Computed values

When the reaction Pt(CH2CHCH2)2* → Pt(CH2CHCH2)* + CH2CHCH2* on Si-terminated PtSi(011) (axes b < a < c) precovered with 17.7 Pt per nm² (1.58 nm² cell) is calculated with r2SCAN+rVV10//rev-vdW-DF2 (remark: the same calculation in rev-vdW-DF2 missed its lab check on clean surfaces' barriers; the surface itself rearranges), the barrier height from the adsorbed reactant to the transition state is 0.29 eV and the apparent activation energy relative to the gas-phase reactant is -3.36 eV.
When the decomposition of surface-bound RuOF₄ to surface-bound RuOF₃ and F on Ru(0001) with 23.6 coadsorbed B atoms per nm² (cell cross-section 1.02 nm^2) is calculated with r2SCAN+rVV10//rev-vdW-DF2 (remark: the same calculation in rev-vdW-DF2 missed its lab check on clean surfaces' barriers; it may split as it lands; the layer has a lower arrangement that the search missed; the search may have missed a lower arrangement of the layer), the barrier height from the adsorbed reactant to the transition state is 0.51 eV.
When the reaction Ru(CO)4* → Ru(CO)3* + CO* on Ru/Si-terminated CsCl-type RuSi(110) precovered with 14.4 Si per nm² (0.97 nm² cell) is calculated with RPBE//rev-vdW-DF2 (remark: an adsorbed state may be short-lived), the barrier height from the adsorbed reactant to the transition state is 0.61 eV.
We ran optB88-vdW//rev-vdW-DF2 on the splitting of surface-bound SiH₂I₂ into adsorbed SiHI₂ and one hydrogen adatom on the silicon-terminated (111) face of NiSi₂ precovered with 15.6 nickel atoms per square nanometer (cell cross-section 1.15 nm^2) (remark: the same calculation in rev-vdW-DF2 missed its lab check on clean surfaces' barriers; an adsorbed state may be short-lived; it may split as it lands; the top lies below the separated reactants or products) and found that its barrier height from the adsorbed reactant to the transition state is 0.05 eV.
We ran rev-vdW-DF2 on Ni–I bond cleavage in adsorbed NiI, leaving Ni* and I*, on Ni₂Al₃(101̄1) with Al termination (remark: this method missed its lab check) and found that its barrier height from the adsorbed reactant to the transition state is 0.40 eV.
We ran optB88-vdW//rev-vdW-DF2 on the Si₂Cl₆* → SiCl₂SiCl₃* + Cl* step on Si-terminated CoSi₂(111) at an acetylacetonate (acac) precoverage of 3.4 nm⁻² (1.49 nm² cell, acac: acetylacetonate) (remark: the same calculation in rev-vdW-DF2 missed its lab check on clean surfaces' barriers; the surface itself rearranges; the layer rearranges into a lower form than its reference; the layer has a lower arrangement that the search missed; counts from the reactant's rearranged layer; the top may be too high, as its layer is in a higher form than the reactant's; the barrier may be too low, as DFT didn't follow the whole path) and found that its barrier height from the adsorbed reactant to the transition state is 0.54 eV.
We ran optB88-vdW//rev-vdW-DF2 on the reaction Ni(dmap)2* → Ni(dmap)* + dmap* on Al/Ni-terminated NiAl(110) precovered with 4.9 C2H5 per nm² (1.64 nm² cell, dmap: 1-dimethylamino-2-propoxide) (remark: the same calculation in rev-vdW-DF2 missed its lab check on clean surfaces' barriers; the layer rearranges into a higher form than its reference, and a lower one may exist; the saddle is mainly another motion than the bond's breaking; DFT didn't follow the whole path) and found that its barrier height from the adsorbed reactant to the transition state is 0.89 eV.
When the reaction Rh(C2H4)2(acac)* → Rh(CH3C(O)CHC(CH2)O)(C2H4)2* + H* on Rh(111) precovered with 15.9 Zn per nm² (1.57 nm² cell, acac: acetylacetonate) is calculated with r2SCAN+rVV10//rev-vdW-DF2 (remark: the same calculation in rev-vdW-DF2 missed its lab check on clean surfaces' barriers; the slab's lower magnetic state isn't used), the barrier height from the adsorbed reactant to the transition state is 1.31 eV and the apparent activation energy relative to the gas-phase reactant is 0.31 eV.
We ran r2SCAN+rVV10//rev-vdW-DF2 on the reaction CH3CH(CH3)OH* → CH3C(CH3)OH* + H* on Mo(110) precovered with 10.7 F per nm² (1.12 nm² cell) (remark: the same calculation in rev-vdW-DF2 missed its lab check on clean surfaces' barriers; the layer has a lower arrangement that the search missed; the barrier may be too high, as the path starts above the reactants' lowest state; the barrier may be too low, as DFT didn't follow the whole path) and found that its barrier height from the adsorbed reactant to the transition state is 1.61 eV.
When SiH₃SiH₂_ad → SiH₃_ad + SiH₂_ad on NiSi(010) (Ni/Si-term., b < a < c) is calculated with r2SCAN+rVV10//rev-vdW-DF2 (remark: the same calculation in rev-vdW-DF2 missed its lab check; further bonds break past the saddle), the barrier height from the adsorbed reactant to the transition state is 0.32 eV.
When decomposition of Zr(C₂H₄)F₃* to ZrF₃* + C₂H₄* on D0₂₃-structured (I4/mmm) ZrAl₃(110) with Al termination is calculated with optB88-vdW//rev-vdW-DF2 (remark: the same calculation in rev-vdW-DF2 missed its lab check; the saddle has no imaginary mode on a rigid slab), the barrier height from the adsorbed reactant to the transition state is 1.18 eV.
We ran RPBE//rev-vdW-DF2 on the reaction cyclo[C(CH3)(Si)CHCHCHCH]* → (MeCp)* + Si* on Sc/Si-terminated ScSi(010) (axes c < a < b) and found that its barrier height from the adsorbed reactant to the transition state is 0.21 eV.